1. molybdenite (moly disulfide) [P63/mmc, No. 194], (N_S + F_S) complex, 2H polytype, at the measured lattice, charge 0, atom: Mo with 1 N at 1.98 Å, 1 F at 2.27 Å and 4 S at 2.39 to 2.40 Å, 2.0 Å from the defect: PBEsol ΔSCF on r2SCAN geometries (remark: such values missed their lab check, which had only other elements) core-level Mo 3d binding-energy shift (relative to the perfect crystal) 0.31 eV